Relaxed structures from a DFT study of an extra C atom in amorphous Ta2N

They can include metastable forms, forms that only their symmetry keeps from distorting, and reference structures, such as a clean host or a free molecule. Many lattices were held, and may come from another functional. Learned potentials proposed many of the starting structures, and made any amorphous part.

A cell of the glass with one added C atom (1 C, 36 N and 72 Ta atoms), relaxed in r2SCAN:
109
Lattice="11.782 -0.0307 0.1631 -0.0304 11.4613 0.0412 0.1618 0.0413 11.2557" pbc="T T T"
Ta 1.867 2.427 0.247
Ta 4.794 3.237 0.153
Ta 5.455 0.327 0.415
Ta 1.899 7.041 0.397
Ta 10.582 2.321 0.486
Ta 3.398 9.459 0.532
Ta 0.331 4.65 0.651
Ta 6.348 9.043 0.831
Ta 9.281 9.464 0.9
N 6.211 6.689 1.035
Ta 7.534 2.53 1.064
Ta 10.868 7.279 1.423
Ta 0.623 11.287 1.501
N 5.532 2.015 1.691
Ta 3.025 4.766 1.688
Ta 9.397 4.739 1.932
Ta 9.098 0.525 2.204
Ta 3.312 0.843 2.16
N 6.273 10.617 2.187
N 11.034 1.316 2.292
N 2.799 2.811 2.287
Ta 7.772 7.067 2.323
Ta 4.412 7.31 2.255
N 2.446 10.405 2.36
N 2.445 6.589 2.509
Ta 5.733 5.039 2.691
N 9.521 8.293 2.662
Ta 0.818 2.718 2.837
N 11.153 4.106 2.807
Ta 1.715 8.531 2.787
Ta 0.542 5.848 3.18
Ta 6.122 0.952 3.341
Ta 4.571 9.916 3.279
Ta 7.712 9.784 3.484
Ta 10.91 9.474 3.627
N 8.748 5.22 3.82
Ta 7.557 3.432 4.062
N 9.424 10.869 4.079
Ta 3.567 3.16 4.207
Ta 11.087 0.761 4.288
N 5.572 3.298 4.281
Ta 9.891 6.936 4.346
N 7.853 7.74 4.421
Ta 1.585 10.658 4.365
Ta 3.107 6.167 4.465
Ta 5.783 7.675 4.633
Ta 10.229 3.891 4.78
N 0.067 2.531 4.971
Ta 3.927 0.554 5.052
Ta 8.456 0.948 5.164
N 11.352 5.764 5.309
N 10.416 8.598 5.513
Ta 7.803 5.818 5.605
Ta 1.025 4.321 5.71
Ta 0.631 7.729 5.708
N 3.165 4.447 5.842
Ta 5.309 4.864 5.838
N 4.374 6.951 5.992
Ta 3.4 8.97 5.958
Ta 6.19 10.456 6.046
Ta 1.416 1.255 6.153
Ta 5.91 1.932 6.22
N 2.514 10.913 6.34
Ta 8.414 8.475 6.42
N 8.3 10.573 6.445
Ta 10.479 10.491 6.523
Ta 8.081 3.417 6.976
Ta 10.745 2.212 7.056
Ta 10.491 5.521 7.29
Ta 2.891 6.084 7.277
N 1.183 2.91 7.367
C 1.961 8.092 7.393
Ta 5.774 7.543 7.529
N 11.799 0.34 7.568
Ta 3.365 3.029 7.56
N 4.82 9.48 7.651
Ta 1.219 10.114 7.807
Ta 4.008 11.462 7.792
N 6.164 0.365 7.877
Ta 8.308 0.595 7.889
N 7.573 8.257 8.315
Ta 8.066 6.159 8.488
Ta 5.558 4.877 8.608
Ta 0.456 4.108 8.822
N 4.248 6.572 8.838
Ta 0.59 7.228 8.835
N 7.43 4.057 8.994
Ta 3.326 8.584 9.138
Ta 6.264 2.127 9.216
Ta 9.405 8.849 9.249
Ta 9.271 2.962 9.427
N 4.365 3.342 9.351
Ta 11.209 0.458 9.503
Ta 6.186 10.255 9.478
Ta 2.878 4.95 9.888
N 0.855 5.768 10.248
Ta 2.66 11.464 10.178
Ta 10.074 5.831 10.341
N 5.171 8.675 10.405
N 10.759 7.755 10.487
N 10.343 10.393 10.542
Ta 8.531 0.268 10.626
N 7.928 9.609 10.633
Ta 0.478 9.327 10.652
N 0.666 1.098 10.847
Ta 4.872 6.668 10.849
Ta 7.268 4.999 11.007
N 3.8 1.425 11.261
N 9.147 3.957 11.339

A cell of the glass with one added C atom (1 C, 36 N and 72 Ta atoms), relaxed in r2SCAN:
109
Lattice="11.5272 -0.1312 -0.1711 -0.134 11.6302 0.1434 -0.1839 0.1497 11.1985" pbc="T T T"
N 0.547 0.241 0.24
Ta 10.587 3.992 0.168
C 3.82 1.559 0.302
Ta 11.172 6.881 0.33
Ta 1.666 2.038 0.375
Ta 6.904 7.567 0.366
N 8.52 3.643 0.525
Ta 4.401 6.273 0.59
N 5.085 4.291 0.747
N 9.032 7.462 0.845
Ta 2.25 8.409 0.758
Ta 5.786 0.956 1.039
Ta 1.793 4.995 0.955
Ta 4.818 9.826 1.097
Ta 10.585 1.214 1.19
N 0.188 8.868 1.238
N 2.794 10.348 1.575
Ta 8.767 5.543 1.716
Ta 3.724 3.232 1.869
N 4.051 7.916 1.914
Ta 8.347 11.314 1.965
Ta 0.713 10.73 2.083
Ta 8.128 2.548 2.333
N 10.364 3.158 2.342
Ta 8.396 8.548 2.629
Ta 3.205 0.47 2.727
Ta 5.951 4.754 2.714
N 7.027 0.851 2.837
N 2.192 4.314 2.928
Ta 3.272 6.175 3.029
Ta 0.829 2.654 3.084
Ta 0.148 5.279 3.188
Ta 5.855 7.703 3.23
Ta 0.576 7.975 3.198
Ta 3.243 9.167 3.438
Ta 6.089 10.564 3.417
N 7.964 4.471 3.492
N 11.218 9.86 3.479
Ta 5.439 1.921 3.695
Ta 10.53 0.164 4.041
N 8.524 10.486 4.071
Ta 9.692 3.484 4.442
Ta 8.146 6.378 4.476
N 3.733 1.417 4.732
Ta 3.134 3.683 4.69
N 11.318 1.99 4.825
Ta 10.034 8.977 4.897
Ta 7.727 0.786 5.03
Ta 1.23 10.116 5.102
Ta 2.057 6.546 5.248
Ta 6.784 3.669 5.309
Ta 4.927 5.845 5.34
Ta 4.252 11.02 5.301
Ta 1.741 1.226 5.414
N 6.248 7.502 5.376
N 0.499 8.108 5.374
Ta 10.762 6.247 5.585
Ta 7.305 9.288 5.722
N 3.022 9.338 5.856
N 8.452 2.636 6.069
N 4.707 3.961 6.188
Ta 0.423 3.937 6.266
N 2.269 2.954 6.536
Ta 4.663 1.798 6.621
N 9.312 9.755 6.616
Ta 10.171 1.637 6.72
Ta 4.612 8.351 6.727
N 1.09 5.977 6.997
Ta 7.171 6.498 7.079
Ta 11.239 10.662 7.145
Ta 1.595 8.192 7.345
Ta 8.96 4.462 7.381
Ta 2.846 4.712 7.505
Ta 9.415 7.963 7.638
Ta 5.81 10.999 7.594
Ta 2.711 10.884 7.658
Ta 7.357 1.813 7.809
Ta 5.767 4.021 8.076
Ta 8.598 10.917 8.094
N 0.075 2.447 8.192
Ta 2.129 1.804 8.328
N 3.392 7.443 8.271
Ta 11.227 6.031 8.418
N 4.003 2.776 8.492
N 9.14 1.349 8.741
Ta 6.867 8.749 8.843
N 7.139 5.288 8.928
N 1.144 11.45 8.951
Ta 5.113 6.464 9.069
N 9.855 4.525 9.259
N 10.336 10.39 9.267
Ta 11.002 0.777 9.419
Ta 4.856 1.104 9.507
Ta 0.698 3.856 9.526
Ta 0.522 9.243 9.548
N 6.554 2.732 9.621
N 10.32 7.718 9.641
Ta 3.903 9.141 9.559
Ta 2.229 6.632 9.84
Ta 8.509 6.5 9.85
Ta 3.608 3.912 10.255
Ta 6.749 10.975 10.512
Ta 8.209 1.922 10.625
N 0.397 5.675 10.562
N 5.693 9.23 10.671
Ta 9.186 9.435 10.767
Ta 2.341 11.402 10.753
Ta 6.589 4.511 10.905
N 8.785 11.533 11.201

A cell of the glass after its guest was taken out (36 N and 72 Ta atoms), relaxed in r2SCAN:
108
Lattice="11.5272 -0.1312 -0.1711 -0.134 11.6302 0.1434 -0.1839 0.1497 11.1985" pbc="T T T"
N 0.58 0.247 0.24
Ta 10.578 3.999 0.195
Ta 11.142 6.882 0.327
Ta 1.841 2.028 0.364
Ta 6.881 7.646 0.366
N 8.527 3.658 0.537
Ta 4.41 6.282 0.591
N 5.083 4.292 0.749
N 9.014 7.487 0.841
Ta 2.243 8.365 0.783
Ta 1.791 5.005 0.949
Ta 5.809 0.993 0.98
Ta 4.768 9.955 1.024
Ta 10.652 1.232 1.177
N 0.194 8.836 1.266
N 2.742 10.335 1.598
Ta 8.73 5.568 1.704
Ta 3.728 3.273 1.893
N 4.071 7.938 1.894
Ta 8.382 11.351 1.945
Ta 0.691 10.723 2.087
Ta 8.141 2.568 2.329
N 10.395 3.19 2.363
Ta 8.401 8.574 2.622
Ta 5.953 4.765 2.714
Ta 3.191 0.453 2.773
N 7.023 0.873 2.775
N 2.187 4.324 2.933
Ta 3.265 6.191 3.025
Ta 0.855 2.642 3.109
Ta 0.16 5.261 3.189
Ta 5.861 7.73 3.213
Ta 0.571 7.955 3.208
Ta 3.249 9.156 3.429
Ta 6.123 10.58 3.38
N 7.976 4.473 3.493
N 11.207 9.852 3.484
Ta 5.435 1.915 3.685
Ta 10.534 0.163 4.038
N 8.521 10.505 4.058
Ta 9.701 3.487 4.453
Ta 8.144 6.381 4.481
N 3.742 1.408 4.743
Ta 3.14 3.699 4.705
N 11.329 1.978 4.836
Ta 10.029 8.963 4.895
Ta 7.712 0.776 5.027
Ta 1.234 10.105 5.099
Ta 2.062 6.551 5.246
Ta 6.783 3.663 5.303
Ta 4.942 5.853 5.338
Ta 4.279 11.007 5.288
Ta 1.75 1.222 5.435
N 6.249 7.508 5.369
N 0.494 8.105 5.38
Ta 10.761 6.23 5.587
Ta 7.291 9.295 5.71
N 3.033 9.325 5.83
N 8.447 2.622 6.068
N 4.717 3.976 6.199
Ta 0.428 3.916 6.305
Ta 4.633 1.817 6.627
N 2.311 2.947 6.563
N 9.3 9.745 6.607
Ta 10.158 1.629 6.732
Ta 4.611 8.343 6.727
N 1.064 5.965 6.977
Ta 7.178 6.499 7.089
Ta 11.231 10.65 7.142
Ta 1.581 8.166 7.35
Ta 8.961 4.454 7.387
Ta 2.819 4.751 7.508
Ta 9.409 7.958 7.635
Ta 2.701 10.862 7.649
Ta 5.791 11.018 7.611
Ta 7.344 1.813 7.825
Ta 5.772 4.017 8.082
Ta 8.589 10.915 8.075
N 0.097 2.423 8.189
N 3.374 7.378 8.249
Ta 2.155 1.793 8.38
Ta 11.226 6.002 8.42
N 4.046 2.755 8.541
N 9.155 1.354 8.728
Ta 6.849 8.756 8.837
N 7.116 5.301 8.945
N 1.125 11.432 8.927
Ta 5.097 6.456 9.085
N 9.829 4.519 9.275
N 10.328 10.38 9.255
Ta 11.018 0.764 9.429
Ta 4.804 1.012 9.508
Ta 0.691 3.835 9.543
Ta 3.885 9.096 9.546
Ta 0.508 9.21 9.531
N 6.579 2.72 9.649
N 10.297 7.701 9.631
Ta 8.493 6.505 9.859
Ta 2.2 6.629 9.85
Ta 3.59 3.971 10.228
Ta 6.776 11.003 10.5
Ta 8.274 1.946 10.614
N 0.379 5.661 10.572
N 5.668 9.289 10.649
Ta 9.179 9.451 10.767
Ta 2.26 11.28 10.754
Ta 6.583 4.494 10.907
N 8.823 11.562 11.182

A cell of the glass with one added C atom (1 C, 36 N and 72 Ta atoms), relaxed in r2SCAN:
109
Lattice="11.5952 0.0112 0.1437 0.0127 11.5735 0.2392 0.1393 0.2396 11.2834" pbc="T T T"
Ta 4.655 2.828 0.267
N 1.573 6.442 0.311
Ta 6.461 5.425 0.435
Ta 11.206 7.332 0.489
Ta 3.723 10.248 0.524
Ta 0.821 10.296 0.566
Ta 6.42 9.932 0.744
N 6.465 1.753 0.829
Ta 3.515 5.592 0.882
Ta 9.463 9.834 0.963
N 9.329 7.635 1.228
Ta 2.339 1.266 1.313
Ta 1.076 4.163 1.301
N 10.784 5.131 1.491
N 5.1 4.399 1.685
Ta 8 0.575 1.877
Ta 1.899 7.674 1.935
N 0.498 2.266 1.983
Ta 8.655 5.419 1.973
Ta 7.448 7.854 1.959
Ta 4.923 0.71 2.195
Ta 9.957 2.971 2.223
Ta 4.555 8.001 2.298
Ta 6.771 3.138 2.429
N 7.957 9.969 2.515
Ta 11.347 0.351 2.759
Ta 3.869 3.352 3.129
Ta 11.546 9.068 3.117
Ta 2.747 10.333 3.132
Ta 5.866 5.669 3.325
N 8.235 2.125 3.433
Ta 10.981 5.928 3.471
Ta 6.121 9.99 3.615
N 6.433 7.703 3.714
Ta 2.11 5.363 3.9
N 0.941 7.296 3.86
N 9.921 7.944 3.891
N 2.148 3.163 4.231
N 5.598 3.858 4.243
N 4.248 9.061 4.189
Ta 2.503 1.108 4.348
Ta 9.149 9.919 4.261
Ta 0.13 3.129 4.367
Ta 8.607 3.966 4.52
Ta 9.442 1.143 4.678
Ta 8.311 6.916 4.71
Ta 2.376 8.243 5.017
N 0.348 5.122 5.069
N 2.469 10.514 5.325
Ta 0.422 10.739 5.251
Ta 5.359 7.73 5.449
Ta 5.432 2.367 5.563
Ta 4.239 5.183 5.748
Ta 11.062 7.939 5.66
N 10.153 2.804 5.786
Ta 4.487 10.822 5.843
N 8.377 11.285 5.8
N 3.761 1.207 5.973
N 7.289 2.877 6.42
Ta 2.556 3.023 6.386
Ta 10.267 5.314 6.435
Ta 7.098 9.774 6.428
Ta 6.948 5.16 6.635
Ta 1.56 5.782 6.764
Ta 11.543 1.446 6.972
N 5.079 9.125 7.064
N 5.251 6.387 7.201
Ta 7.325 0.673 7.324
Ta 9.823 10.667 7.269
Ta 9.047 7.959 7.498
Ta 1.027 8.939 7.523
N 9.479 1.034 7.735
Ta 9.096 3.058 7.659
N 0.294 10.94 7.744
Ta 3.59 7.651 7.822
Ta 4.156 1.131 7.997
N 1.856 1.822 8.01
Ta 6.519 7.764 8.244
Ta 6.27 3.026 8.418
Ta 0.413 3.652 8.377
N 1.565 7.117 8.458
N 2.767 9.525 8.528
N 10.155 4.694 8.572
Ta 11.092 6.697 8.784
Ta 4.817 10.166 8.909
Ta 8.185 5.328 9.032
Ta 1.893 11.347 9.109
Ta 5.058 5.465 9.187
Ta 7.841 10.021 9.414
N 4.723 2.116 9.696
Ta 10.821 9.582 9.692
Ta 9.31 0.804 9.777
Ta 1.97 5.575 9.85
Ta 2.598 2.648 9.889
N 3.718 6.962 9.938
N 6.498 4.25 10.145
Ta 6.265 0.809 10.252
N 3.638 4.454 10.416
Ta 2.362 8.507 10.353
C 0.816 3.701 10.522
Ta 8.71 7.62 10.535
N 1.858 0.811 10.712
Ta 5.449 7.95 10.723
Ta 10.556 4.795 10.779
N 10.881 11.356 10.941
Ta 8.157 3.161 11.108
N 8.579 5.396 11.114
N 8.102 11.345 11.296
Ta 11.486 1.788 11.384

A cell of the glass after its guest was taken out (36 N and 72 Ta atoms), relaxed in r2SCAN:
108
Lattice="11.5952 0.0112 0.1437 0.0127 11.5735 0.2392 0.1393 0.2396 11.2834" pbc="T T T"
Ta 4.631 2.851 0.266
N 1.59 6.421 0.332
Ta 6.492 5.427 0.418
Ta 11.221 7.292 0.479
Ta 3.694 10.266 0.516
Ta 0.811 10.279 0.565
N 6.449 1.766 0.826
Ta 6.393 9.943 0.764
Ta 3.546 5.644 0.867
Ta 9.456 9.82 0.953
N 9.344 7.618 1.22
Ta 2.299 1.321 1.291
Ta 1.107 4.203 1.352
N 10.785 5.079 1.492
N 5.106 4.419 1.678
Ta 7.987 0.564 1.864
Ta 8.668 5.426 1.942
Ta 1.893 7.681 1.944
N 0.486 2.293 2.025
Ta 7.459 7.854 1.955
Ta 4.908 0.727 2.198
Ta 9.969 2.997 2.191
Ta 4.566 8.022 2.315
Ta 6.777 3.139 2.419
N 7.964 9.968 2.516
Ta 11.349 0.358 2.77
Ta 3.885 3.354 3.131
Ta 11.539 9.067 3.121
Ta 2.746 10.332 3.132
Ta 5.887 5.67 3.319
N 8.245 2.138 3.42
Ta 10.98 5.932 3.465
Ta 6.145 9.992 3.631
N 6.436 7.71 3.71
Ta 2.111 5.357 3.875
N 0.935 7.298 3.868
N 9.915 7.939 3.894
N 2.17 3.155 4.232
N 5.616 3.866 4.247
N 4.251 9.072 4.198
Ta 0.145 3.115 4.324
Ta 9.153 9.924 4.271
Ta 2.514 1.094 4.354
Ta 8.614 3.993 4.51
Ta 9.434 1.158 4.678
Ta 8.315 6.905 4.709
N 0.366 5.106 5.042
Ta 2.371 8.251 5.025
N 2.464 10.506 5.339
Ta 0.419 10.75 5.251
Ta 5.365 7.73 5.448
Ta 5.448 2.355 5.556
Ta 4.239 5.195 5.742
Ta 11.053 7.947 5.667
N 10.171 2.826 5.779
Ta 4.493 10.814 5.838
N 8.38 11.292 5.807
N 3.777 1.206 5.968
N 7.294 2.884 6.432
Ta 2.559 3.02 6.372
Ta 10.289 5.283 6.424
Ta 7.111 9.768 6.441
Ta 6.929 5.156 6.648
Ta 1.558 5.782 6.737
Ta 11.567 1.455 6.938
N 5.083 9.122 7.066
N 5.249 6.388 7.211
Ta 7.315 0.675 7.317
Ta 9.826 10.669 7.277
Ta 9.051 7.945 7.516
Ta 1.03 8.941 7.516
N 9.496 1.034 7.74
Ta 9.106 3.045 7.657
Ta 3.59 7.648 7.82
N 0.285 10.937 7.758
Ta 4.128 1.159 8.006
N 1.854 1.809 8.016
Ta 6.509 7.767 8.255
Ta 6.273 3.028 8.431
Ta 0.476 3.66 8.354
N 1.562 7.12 8.436
N 2.77 9.524 8.527
N 10.177 4.666 8.572
Ta 11.098 6.668 8.783
Ta 4.801 10.185 8.902
Ta 8.208 5.32 9.027
Ta 1.88 11.347 9.116
Ta 5.05 5.468 9.207
Ta 7.81 10.021 9.424
N 4.651 2.142 9.699
Ta 10.822 9.566 9.688
Ta 9.276 0.802 9.781
Ta 1.931 5.591 9.838
Ta 2.523 2.686 9.934
N 3.716 6.972 9.941
N 6.495 4.253 10.148
Ta 6.241 0.841 10.26
N 3.567 4.463 10.45
Ta 2.355 8.519 10.353
Ta 8.714 7.613 10.53
N 1.814 0.798 10.716
Ta 5.448 7.963 10.734
Ta 10.676 4.635 10.761
N 10.858 11.344 10.926
Ta 8.155 3.163 11.104
N 8.661 5.351 11.071
N 8.075 11.333 11.296
Ta 11.428 1.722 11.443

A cell of the glass after its guest was taken out (36 N and 72 Ta atoms), relaxed in r2SCAN:
108
Lattice="11.5952 0.0112 0.1437 0.0127 11.5735 0.2392 0.1393 0.2396 11.2834" pbc="T T T"
Ta 4.703 2.875 0.214
N 1.552 6.343 0.303
Ta 6.478 5.445 0.414
Ta 11.184 7.28 0.497
Ta 3.615 10.358 0.468
Ta 0.786 10.246 0.589
Ta 3.56 5.7 0.808
Ta 6.385 9.968 0.757
N 6.47 1.753 0.87
Ta 9.449 9.815 0.958
N 9.31 7.619 1.225
Ta 2.236 1.369 1.364
Ta 1.148 4.266 1.404
N 10.769 5.085 1.5
N 5.094 4.434 1.641
N 0.382 2.278 1.838
Ta 8.02 0.576 1.894
Ta 1.861 7.67 1.919
Ta 8.659 5.419 1.972
Ta 7.422 7.856 1.951
Ta 4.937 0.733 2.219
Ta 9.983 2.989 2.174
Ta 4.534 8.045 2.294
Ta 6.756 3.133 2.488
N 7.946 9.963 2.509
Ta 11.283 0.338 2.721
Ta 3.764 3.346 2.934
Ta 11.533 9.072 3.146
Ta 2.73 10.356 3.112
Ta 5.806 5.657 3.296
N 8.283 2.168 3.444
Ta 10.999 5.914 3.48
Ta 6.132 9.998 3.637
N 6.396 7.686 3.702
Ta 2.131 5.467 3.84
N 0.912 7.316 3.888
N 9.9 7.94 3.897
N 5.418 3.833 4.219
N 4.23 9.094 4.182
Ta 0.411 3.078 4.297
Ta 9.135 9.93 4.261
Ta 2.548 1.166 4.379
Ta 8.679 4.017 4.532
N 2.563 3.392 4.608
Ta 9.509 1.169 4.673
Ta 8.294 6.89 4.694
N 0.437 5.074 5.035
Ta 2.344 8.311 5.019
N 2.455 10.574 5.297
Ta 0.416 10.776 5.251
Ta 5.313 7.724 5.431
Ta 5.46 2.361 5.574
N 10.312 2.821 5.721
Ta 4.213 5.087 5.698
Ta 11.018 7.946 5.68
Ta 4.485 10.846 5.805
N 8.4 11.311 5.787
N 3.796 1.281 5.998
N 7.313 2.886 6.397
Ta 10.357 5.268 6.423
Ta 7.097 9.779 6.415
Ta 6.912 5.156 6.629
Ta 2.564 3.039 6.672
Ta 1.555 5.792 6.754
Ta 11.585 1.466 7.005
N 5.08 9.125 7.038
N 5.216 6.364 7.164
Ta 7.34 0.673 7.293
Ta 9.819 10.663 7.267
Ta 9.028 7.928 7.5
Ta 1.004 8.938 7.526
Ta 9.108 3.065 7.581
N 9.507 1.049 7.702
N 0.281 10.929 7.741
Ta 3.572 7.646 7.8
Ta 4.169 1.114 8.02
N 1.882 1.67 8.104
Ta 6.507 7.748 8.234
Ta 6.269 3.021 8.408
N 1.551 7.118 8.46
N 2.765 9.501 8.521
Ta 0.382 3.534 8.618
N 10.156 4.669 8.569
Ta 11.09 6.658 8.791
Ta 4.806 10.151 8.883
Ta 8.176 5.302 9.02
Ta 1.884 11.293 9.144
Ta 5.032 5.453 9.171
Ta 7.818 10.027 9.402
N 4.702 2.093 9.705
Ta 10.803 9.552 9.694
Ta 9.302 0.835 9.754
Ta 1.957 5.535 9.782
N 3.716 6.956 9.948
Ta 2.599 2.609 9.959
N 6.475 4.244 10.152
Ta 6.288 0.824 10.267
Ta 2.325 8.461 10.344
N 3.573 4.436 10.438
Ta 8.701 7.622 10.517
Ta 5.434 7.985 10.722
N 1.932 0.689 10.775
Ta 10.53 4.725 10.785
N 10.86 11.315 10.915
Ta 8.132 3.157 11.123
N 8.598 5.397 11.09
Ta 11.471 1.73 11.281
N 8.104 11.335 11.294
